Task: estimate the DFT-PBEsol result for rutile TiO2 ((110) film at -2% biaxial strain, space group Imma) (remark: not checked against measurements).
Answer: lowest Γ-point optical phonon frequency (24-atom cell, no LO-TO splitting) 46 cm⁻¹ and maximum optical phonon frequency at Γ (24-atom cell, LO–TO splitting neglected) 835 cm⁻¹

Task: estimate the r2SCAN+rVV10 result for β-Si3N4(10-10) with 6.8 HF/nm² adsorbed on the bare surface (1.32 nm² slab cell) (remark: a rebuilt layer, which a real surface needn't reach; from a provisional projection).
Answer: avg. ICOHP (Si–N back bonds, intact), before modification, surface Si binding 1 added F -8.71 eV and mean ICOHP of the intact Si–N back bonds after modification, for surface Si bonded to 1 added F -8.40 eV

Task: estimate the HSE06 ΔSCF on r2SCAN+rVV10 geometries result for a surface O atom (bonded to 3 Zr; 1.2 Å below the surface's top heavy atom; one of 9 alike) of (-111)-oriented monoclinic ZrO2 after surface hydroxylation (4.5 × 10¹⁴ OH/cm² in bridging sites) (remark: its lab check passed, but had no case like this).
Answer: EB(O 1s) (E_vac = 0, calibrated to one experimental line) 534.06 eV and O 1s core-level shift with respect to the substrate line -0.58 eV

Q: What does rev-vdW-DF2 give for an adlayer of cod molecules on the (111) surface of rhodium (1.57 nm² cell, cod: 1,5-cyclooctadiene)?
A: The work function for an areal density of 0.6 adsorbates per nm² is 4.41 eV, the average QTAIM (Bader) charge per adsorbate at 0.6 nm⁻² is -0.02 e, the work function for an areal density of 1.3 adsorbates per nm² is 3.82 eV, the average QTAIM (Bader) charge per adsorbate at 1.3 nm⁻² is -0.12 e, the work function for an areal density of 1.9 adsorbates per nm² is 3.62 eV and the average QTAIM (Bader) charge per adsorbate at 1.9 nm⁻² is -0.22 e.

Q: What does DFT-PBEsol give for interstitial hydrogen at the commensurate Ru(0001)/Al3Sc(111) interface (Γ = 1/0.87 atoms/nm², 3:13 interface supercell, twisted by 16.1°, Ru lattice strained 2.7% and 2.7%) (remark: the same calculation in r2SCAN missed its lab check; an idealized interface, with no sites tried inside the Ru; the conductor would break within itself first)?
A: The Rice-Wang embrittlement energy per solute atom, signed negative for embrittlers and positive for cohesion enhancers, solute ending up on the Ru fracture surface is -0.72 eV.

Task: estimate the r2SCAN ΔSCF on HSE06 geometries result for an O atom (bonded to 4 Al at 1.82 to 2.12 Å; 3.9 Å into the amorphous Al2O3 from the interface) in a stack of amorphous ZrO2 on amorphous Al2O3 (remark: atoms' shifts narrowly missed their lab check; one small model of the interface; includes this model's interface dipole).
Answer: O 1s core-level shift with respect to the mean binding energy in the a-ZrO2 interior 1.51 eV

Task: estimate the rev-vdW-DF2 result for atomic O adsorbed on clean Ag(111) (θ = 0.87 nm⁻²).
Answer: length of the shortest adsorbate-to-surface O-Ag bond 2.13 angstrom

Task: estimate the DFT-r2SCAN result for Cl on P's site in zinc-blende GaP [F-43m] (in its lowest form at each charge) (remark: not checked against measurements).
Answer: one third of the trace of the isotropic elastic dipole tensor, Tr(P)/3, in the +2 charge state with the Fermi energy at the valence-band edge (positive if the defect expands the lattice) 7.1 eV

Task: estimate the r2SCAN ΔSCF result for a vacancy of B next to interstitial H in cubic BAs [F-43m] (charge -2, atom: B with 4 As at 2.05 to 2.08 Å, 3.4 Å from the defect) (remark: such values missed their lab check, which had only other elements).
Answer: B 1s XPS chemical shift relative to the defect-free host -0.96 eV, B 1s BE shift due to initial-state effects, relative to the perfect lattice -0.95 eV and core-hole screening component of the boron 1s XPS chemical shift vs. the defect-free crystal -0.01 eV

Q: What does DFT-r2SCAN give for a metal with a share of the trapped electrons at an O vacancy (charge 0) in a-In–Ga–Zn–O with cation ratio In:Ga:Zn = 3:1:2 (remark: such values missed their lab check, which had only other elements; a learned potential made the glass; some sites may ionize in a larger cell; some sites include a lasting rearrangement of the glass)?
A: The mean absolute nuclear quadrupole coupling constant C_Q of indium-115 across 21 sites where that atom is indium is 238 MHz, the minimum magnitude of the ¹¹⁵In quadrupolar coupling constant C_Q over 21 In sites is 96 MHz, the largest ¹¹⁵In NMR quadrupolar coupling magnitude C_Q among 21 sites where the atom in question is indium is 562 MHz, the spread (1 s.d.) in the absolute value of the nuclear quadrupole coupling constant C_Q of ¹¹⁵In among 21 sites where the atom is indium is 118 MHz, the mean absolute nuclear quadrupole coupling constant C_Q of indium-115 across the 5 sites with 3 bonded oxygen neighbours is 332 MHz and the mean absolute nuclear quadrupole coupling constant C_Q of indium-115 across the 9 sites with 4 bonded oxygen neighbours is 254 MHz.

Task: estimate the DFT-r2SCAN result for an O atom (bonded to 1 In and 2 Ga; 2.79 Å from the defect) at an O vacancy holding one H (charge -1; as H on metal; the missing O was bonded to 2 Ga and 1 Zn; nearest metals Ga at 1.8 Å, Zn at 2.0 Å, Ga at 2.8 Å, Zn at 3.1 Å and Zn at 3.6 Å) in InGaZnO4 (amorphous, low density, 5.24 g/cm³) (remark: such values missed their lab check; a learned potential made the glass; it may ionize in a larger cell; metals trap two of the electrons, and in HSE06 such forms are almost never as stable as charge +1).
Answer: ¹⁷O quadrupolar coupling constant C_Q 5.10 MHz and quadrupolar asymmetry 0.36

Q: What does DLPNO-CCSD(T)/CBS//B3LYP-D4 plus ωB97M-V/SMD solvation give for the aqueous process that converts HF + Ga(OH)2(OGa(OH)2(H2O))(H2O) to GaF(OH)2(H2O) + Ga(OH)3(H2O) (un-ionized molecules at 1 M in pure water, without explicit solvation) (remark: checked against only a few measurements; the continuum hydrates HF too weakly)?
A: The reaction Gibbs energy ΔrG at 25 °C is -4.4 kJ mol⁻¹.

Task: estimate the r2SCAN+rVV10 result for palladium atom replacing molybdenum in a free-standing 2H-MoSe2 monolayer (remark: such values missed their lab check).
Answer: (−1/−2) thermodynamic transition level above the valence band edge 2.02 eV, (−1/−2) thermodynamic transition level below the conduction band edge -0.45 eV and vacuum-aligned ε(-1/-2) -3.56 eV

Q: What does r2SCAN on PBEsol geometries give for a random distribution of interstitial oxygen in dipalladium silicide [P-62m] (5.8 for every 100 atomic sites of the perfect crystal) (remark: many defects may have changed form on relaxing; a cell changed shape, which a film might not allow)?
A: The density of states at the Fermi level is 0.26 states/(eV atom).

Task: estimate the harmonic transition-state theory on rev-vdW-DF2 result for the elementary step NC(O)O* + * → CO2* + N* on Cu(111) (remark: this method missed its lab check on barriers).
Answer: 200 °C forward rate constant, log10(k/s⁻¹) 8.1, 300 °C forward rate constant, log10(k/s⁻¹) 9.0, 400 °C forward rate constant, log10(k/s⁻¹) 9.7 and log10 of the backward rate constant in site⁻¹ s⁻¹ at 300 °C and unit coverages 9.2

Q: What does ωB97M-V//r2SCAN+rVV10 give for Si2Cl6 adsorbed on Si(100) (2×1) reconstructed surface with every dimer atom capped by one H (in-plane cell area 1.18 nm²) (remark: not checked against measurements)?
A: The ΔE_ads for the molecularly adsorbed state (negative = stable) is -0.64 eV.